PET-OMAD-S (machine-learned potential) run on WMoPt₃Al₇ (No. 149) finished: incompressibility = 161 GPa